formula & symmetry & system & method & ΔH$_f$ [eV per atom] & lab value \\
\hline
In$_3$NbS$_6$ & Cm, monoclinic & - & r²SCAN+rVV10 & -0.90 & - \\
MnSnVO$_6$ & Pbcn, orthorhombic & - & r²SCAN+U+rVV10 & -2.09 & - \\
Hf2CO2 & P21/m & - & r²SCAN+rVV10 & -2.68 & - \\
ScSb3Te6 & P21/m & - & r²SCAN+rVV10 & -0.45 & - \\
Ti3NbGe2 & I4mm & - & r²SCAN & -0.62 & - \\
Cr3Co7Ga6 & P-4m2 & - & r²SCAN & -0.10 & - \\
FePd2Ge3 & Pnma & - & GGA-PBEsol & -0.38 & - \\
Cu$_3$Ge$_2$Sb$_5$ & R$\bar{3}$m, rhombohedral & - & r²SCAN+rVV10 & 0.04 & - \\
AuSbO$_2$ & P1, triclinic & - & r²SCAN+rVV10 & -1.10 & - \\
CdMn$_2$UO$_6$ & P1, triclinic & - & r²SCAN+U+rVV10 & -2.40 & - \\
ZrTi$_2$O$_5$ & Cmc2$_1$, orthorhombic & - & r²SCAN+U & -3.36 & - \\
Zn$_2$MoSiN$_4$ & Pc, monoclinic & - & r²SCAN & -0.66 & - \\
Ba$_3$SnO$_5$ & Pnma, orthorhombic & no spin & r²SCAN & -2.55 & - \\
MnZrF$_8$ & Cmmm, orthorhombic & - & r²SCAN & -3.21 & - \\
Ag2InAlO4 & Pnnm & - & r²SCAN & -1.67 & - \\
hafnium diarsenide (HfAs$_2$) & Pnma, orthorhombic & - & r²SCAN+rVV10 & -0.88 & - \\
barium hexafluoroantimonate (BaSb$_2$F$_{12}$) & P$\bar{1}$, triclinic & - & r²SCAN+rVV10 & -2.94 & - \\
Mo$_3$NH$_2$ & P$\bar{6}$m2, hexagonal & - & r²SCAN & -0.26 & - \\
KGaH4 & Pnma & - & r²SCAN & -0.26 & - \\
AgAlTi$_2$O$_6$ & Pnma, orthorhombic & - & r²SCAN & -2.76 & - \\
MgNi3C & Pm-3m & - & GGA-PBEsol & -0.17 & - \\
Cu$_3$FeRh$_4$O$_9$ & P1, triclinic & - & r²SCAN+U & -0.88 & - \\
CuWF$_8$ & C2/c, monoclinic & - & r²SCAN+rVV10 & -2.48 & - \\
GeTaO$_4$ & Cmcm, orthorhombic & - & r²SCAN & -2.44 & - \\
Co8AlSi4 & R-3m & - & GGA-PBEsol & -0.47 & - \\
molybdenum tetrafluoride (MoF$_4$) & P2$_1$/c, monoclinic & - & r²SCAN+U+rVV10 & -2.64 & - \\
Ti$_2$WO$_6$ & Pbcn, orthorhombic & - & r²SCAN+U & -2.85 & - \\
RaRhCuH$_6$ & C2/m, monoclinic & - & r²SCAN & -0.37 & - \\
MgV$_2$Se$_4$ & C2/m, monoclinic & - & r²SCAN+rVV10 & -1.10 & - \\
Sr$_4$ZnO$_5$ & Pca2$_1$, orthorhombic & no spin & r²SCAN & -2.69 & - \\
Bi$_2$Sb$_3$P$_3$ & P$\bar{1}$, triclinic & - & r²SCAN+rVV10 & 0.02 & - \\
Bi2O3 & P31 & - & r²SCAN & -1.20 & Bi2O3 (monoclinic, P21/c): formation enthalpy -574 kJ/mol (298 K) \\